Calculated properties

Mg8NiCu2 in C2/m was studied in r2SCAN, where its interband ε2 (0.5 eV) equals 108, its interband ε2 (0.75 eV) equals 47, its interband ε2 (1 eV) equals 27, its interband ε2 (1.25 eV) equals 24, its interband ε2 (1.5 eV) equals 26 and its interband ε2 (2 eV) equals 19.
Within r2SCAN, P2Pd7Y in I4/mmm is found to have a mean Bader charge (Y) of 1.75 e, a mean Bader charge (Pd) of -0.25 e and a mean Bader charge (P) of 0.00 e.
CrPa8S17 in C2/m was studied in r2SCAN, where its field gradient Vzz (Cr) equals 0.80 ×10²¹ V/m², its field gradient's asymmetry (Cr) equals 0.70, its quadrupole coupling size (Cr) equals 2.90 MHz and its highest NQR line (Cr) equals 1.56 MHz.
Within r2SCAN, CsGaH2 in Pnma is found to have a shear modulus of 10.5 GPa, a Young's modulus of 25.8 GPa, a Poisson ratio of 0.23, a density of 3.80 g/cm³, a hydrostatic bulk modulus of 14.8 GPa and a universal anisotropy index of 1.2.
SiTe5Y5 in C2/m was studied in r²SCAN+rVV10, where its states at Fermi level with spin-orbit coupling equals 0.22 per eV per atom.
Fe3O6Ti in P1 was studied in r²SCAN+U, where its net magnetic moment equals 0.40 μB per atom.
Within r²SCAN+U, ClO4PV in C2/c is found to have a distance to the next valence band of its spin of 0.00 eV.
Within r2SCAN, AlCu in P6/mmm is found to have a states at the Fermi level of 0.30 per eV per atom.
Within r2SCAN, GaGe3Sr4 in Pmm2 is found to have an elastic constant (C44) of 26.6 GPa, an elastic constant (C55) of 28.4 GPa and an elastic constant (C66) of 41.1 GPa.
Within r2SCAN, AlC2ZnZr4 in P-6m2 is found to have a formation energy of -0.66 eV per atom.
Within r2SCAN, As25Ga27N2 in P1 is found to have a distance to the next valence band of 0.01 eV.
AcTe6Th in Amm2 was studied in r²SCAN+rVV10, where its interband ε2 (0.5 eV) equals 27, its interband ε2 (0.75 eV) equals 7.6, its interband ε2 (1 eV) equals 7.5, its interband ε2 (1.25 eV) equals 4.2, its interband ε2 (1.5 eV) equals 3.3 and its interband ε2 (2 eV) equals 3.4.
Within r2SCAN, V7Ga3 in C2/m is found to have an elastic constant (C46) of -23.3 GPa.
CaCu2Ga4Y in Amm2 was studied in r2SCAN (remark: metallic, and in good metals electrons carry most of the heat), where its electronic thermal conductivity by Wiedemann Franz at 300 K equals 31 W/(m K), its bulk over shear modulus equals 1.62, its longitudinal sound speed equals 4.86 km/s, its transverse sound speed equals 2.83 km/s, its mean sound speed equals 3.14 km/s, its Debye temperature equals 358 K and its minimum lattice thermal conductivity equals 0.86 W/(m K).
Within r2SCAN, Fe2KSe3 in Cmcm is found to have a shear modulus of 9.8 GPa, a Young's modulus of 25.1 GPa, a Poisson ratio of 0.28, a density of 4.12 g/cm³, a hydrostatic bulk modulus of 18.3 GPa and a universal anisotropy index of 1.4.
LaY2MgAu4 in R-3m was studied in r2SCAN, where its unscreened plasma energy of free electrons equals 3.44 eV, its least unscreened plasma energy over polarisations equals 3.31 eV, its lowest plasmon equals 11.90 eV, its plasmonic quality −ε1/ε2 at 633 nm equals 0.94, its sunlight absorbed by an opaque piece equals 36 % and its daylight through a 10 nm film equals 39 %.